Computed values

Within full matrix elements in PBEsol, on HSE06's bands, trigonal PbBiTeI3 (P3m1, no. 156) (carriers: electrons) is found to have a full-matrix-element electron mobility of 93 cm² V⁻¹ s⁻¹.

Within r2SCAN meta-GGA, hexagonal ThCoGa (P-62m, no. 189) is found to have a D_calc of 10.77 g/cc, a ΔE vs. competing phases of 25 meV/atom, a cohesive energy (E_coh) of 4.95 eV per atom and a density of states at the Fermi energy of 0.66 per eV per atom.

tetragonal NbGa2Al (I4/mmm, no. 139) was studied in r2SCAN meta-GGA, where its magnetization M equals 0.00 μB/atom.

orthorhombic PrRe2B2 (Fddd, no. 70) was studied in r2SCAN meta-GGA, where its cell volume per atom equals 15.6 Å³/atom.